Computed values

crystal  space group  method  result
Na2SrP4O12  P4/nbm  DFT (r2SCAN)  ⟨q_Bader⟩(Na) 0.90 e; ⟨q_Bader⟩(Sr) 1.72 e; ⟨q_Bader⟩(P) 3.86 e; ⟨q_Bader⟩(O) -1.58 e
double perovskite Ca2FeOsO6  P21/c, #14  r²SCAN+U  ⟨q_Bader⟩(Ca) 1.61 e; ⟨q_Bader⟩(Fe) 1.91 e; ⟨q_Bader⟩(Os) 2.34 e; ⟨q_Bader⟩(O) -1.24 e
monoclinic Na4V2(PO4)3  Cc, #9  r²SCAN+U  ⟨q_Bader⟩(Na) 0.90 e; ⟨q_Bader⟩(V) 1.85 e; ⟨q_Bader⟩(P) 3.88 e; ⟨q_Bader⟩(O) -1.58 e
triclinic YBi7Ti6O24  P1, #1  DFT (r2SCAN)  ⟨q_Bader⟩(Y) 2.26 e; ⟨q_Bader⟩(Bi) 1.99 e; ⟨q_Bader⟩(Ti) 2.31 e; ⟨q_Bader⟩(O) -1.25 e
wurtz-stannite Cu2ZnSiS4  -  DFT (r2SCAN)  ⟨q_Bader⟩(Cu) 0.54 e; ⟨q_Bader⟩(Zn) 0.97 e; ⟨q_Bader⟩(Si) 2.63 e; ⟨q_Bader⟩(S) -1.17 e
AgIn3Bi  P21/m  r²SCAN+rVV10  ⟨q_Bader⟩(Ag) -0.40 e; ⟨q_Bader⟩(In) 0.15 e; ⟨q_Bader⟩(Bi) -0.05 e
yttrium scandium gallium garnet (Y3Sc2Ga3O12)  -  DFT (r2SCAN)  ⟨q_Bader⟩(Y) 2.28 e; ⟨q_Bader⟩(Sc) 2.12 e; ⟨q_Bader⟩(Ga) 1.90 e; ⟨q_Bader⟩(O) -1.40 e
monoclinic C10H11N3O2S  Cc, #9  r²SCAN+rVV10  ⟨q_Bader⟩(C) 0.33 e; ⟨q_Bader⟩(H) 0.19 e; ⟨q_Bader⟩(O) -1.25 e; ⟨q_Bader⟩(N) -0.99 e; ⟨q_Bader⟩(S) 0.11 e